First-principles data

We ran LAK on ordered Hf0.5Zr0.5O2 (#121) (remark: doubtful: it includes the strain energy of another functional's geometry) and found that its energy relative to the Pmmn order is -0.519 meV/atom.